ordered Sn₀.₅Ge₀.₅Se, atomically thin sheet, under an in-plane biaxial strain of +4% / rev-vdW-DF2 (remark: doubtful) / harmonic mean of the directional hole effective masses: 0.539 m0
tetragonal MgFeO₂ (space group #123) / PET-OMat-S (machine-learned potential) (remark: without LO-TO splitting) / highest-frequency Γ mode without LO–TO splitting: 663 cm⁻¹
Hf3Ti2N5 (space group R-3m), -2.25% biaxial strain in the (0001) plane / PBEsol / strain perpendicular to the (0001) plane: 1.870 %
Mg2AsF (space group R-3m), at 10 GPa / PBEsol (remark: doubtful) / a: 4.693 Å
Ga3N2As (space group P3m1) / PBEsol / density: 5.897 g/cm³ / mean nearest-neighbor separation: 2.030 Å / a: 3.420 Å / unit-cell edge length c: 17.36 Å / mean bond length between the As site and its 4 nearest neighbours: 2.356 Å
orthorhombic CuNiCl₄ (space group #65), cell parameters taken from CuFeCl₄ / AM05 (remark: doubtful: it relaxed to a cell whose proportions differ from the given one's by over 8%) / theoretical bandgap energy: 0.0 eV
C15 MgZn₂ / PBEsol / average DOS within approximately ±0.2 eV of the Fermi level: 0.229 states/eV per atom
ordered ZrS₁.₂₅Se₀.₇₅, atomically thin sheet, under an in-plane biaxial strain of +3.2% / HSE06@PBE / theoretical bandgap energy: 2.0 eV
CuSn3O4, sheet, +6% uniaxial strain in its plane, at right angles to a shortest lattice vector / HSE03 / magnetic moment per atom: 0.1 μ_B/atom
Nb3Mo3Co7 (space group R3m), -1% uniaxial strain along [0001] / MACE-MPA-0 (machine-learned potential) / strain energy: 1.124 meV/atom / tension-positive uniaxial stress: -2.729 GPa
tetragonal Tl₂CdGeTe₄ (space group #121), uniaxial ε_[001] = +2%, ε_⊥ = 0 / PBEsol / lowest ω_opt(Γ) (< 0 if imaginary): -28.97 cm⁻¹
trigonal SnSi₅C₆ (space group #156) / PET-MAD-S 1.6 (machine-learned potential) / elastic stiffness constant C44: 125.7 GPa
tetragonal TaTiWC₃ (space group #107) / PBE / V/N: 11 Å³ per atom
tetragonal TaSe₄ (space group #124) / PET-OMat-S (machine-learned potential) / ΔH_f: -0.5 eV per atom
KIn2Cl3 (space group Immm) / LDA / V/N: 29 Å³ per atom
cubic Pd₃Al (space group #221) / PET-OMat-S (machine-learned potential) (remark: without LO-TO splitting) / highest-frequency Γ mode without LO–TO splitting: 225 cm⁻¹
trigonal ordered Si₁.₅Ge₀.₅C (space group #156), at 2 GPa / GFN1-xTB (tight binding) (remark: doubtful: it relaxed to a cell whose proportions differ from the given one's by over 8%) / V/N: 14 Å³ per atom
orthorhombic ScVNb₂O₈ (space group #21) / WC / average DOS within approximately ±0.4 eV of the Fermi level: 0.369 states/eV per atom / spin polarization near the Fermi level: 87.28 % / largest single-site spin moment (m_max): 1.595 μB
CuPt-ordered In₀.₅Al₀.₅P, uniaxial ε_[112̄0] = +2.25%, ε_⊥ = 0 / PBE / strain energy: 4.532 meV/atom / tension-positive uniaxial stress: 2.707 GPa
SnSiO4 (space group C2), +2.4% biaxial strain in the (010) plane / PBE / theoretical bandgap energy: 2.3 eV
orthorhombic ordered Si₀.₅Ge₀.₅ (space group #45), (001)-plane biaxial strain: +3.6%, cell clamped out of plane / PBE / average DOS within approximately ±0.2 eV of the Fermi level: 0.119 states/eV per atom
tetragonal Bi₂LuAlO₆ (space group #123) / HSEsol / theoretical bandgap energy: 0.5 eV
Ga5P3As2 (space group R3m) / GFN1-xTB (tight binding) (remark: without LO-TO splitting) / highest-frequency Γ mode without LO–TO splitting: 335 cm⁻¹
orthorhombic ordered Si₀.₅Sn₀.₅ (space group #44) / PET-OMAD-S (machine-learned potential) / V/N: 27 Å³ per atom
tetragonal ordered BaZr₀.₅Ti₀.₅O₃ (space group #123), (110)-plane biaxial strain: -0.8% / PBE / strain perpendicular to the (110) plane: 0.528 %
tetragonal PdCoSi₄ (space group #123) / PBEsol / ΔH_f: -0.4 eV per atom
trigonal ordered MoS₀.₅SeTe₀.₅ (space group #156), (0001)-plane biaxial strain: +1% / LDA / V/N: 20 Å³ per atom
monoclinic TaNbSe₃ (space group #11), uniaxially strained by +3% along [010] / PET-OMAD-S (machine-learned potential) / V/N: 20 Å³ per atom
CuGaSn2O6 (space group Pmm2), on the lattice of CuInSn2O6 / LDA / average DOS within approximately ±0.2 eV of the Fermi level: 0.260 states/eV per atom / spin polarization near the Fermi level: -72.27 % / largest single-site spin moment (m_max): 0.225 μB
hexagonal WN (space group #194) / PBEsol / average DOS within approximately ±0.2 eV of the Fermi level: 0.388 states/eV per atom / ⟨v_F⟩: 8.243 10⁵ m/s
trigonal In₂AlSb₃ (space group #156), uniaxially strained by -2% along [112̄0] / LAK / strain energy: 3.039 meV/atom / tension-positive uniaxial stress: -1.369 GPa
cubic Ge₅C₃ (space group #215) / PW91 (remark: doubtful) / Voigt–Reuss–Hill shear modulus: 81.24 GPa / VRH-averaged elastic modulus E: 193.1 GPa / elastic stiffness constant C11: 186.8 GPa / elastic stiffness constant C12: 61.45 GPa / elastic stiffness constant C44: 96.66 GPa / isotropic Poisson ratio (VRH): 0.188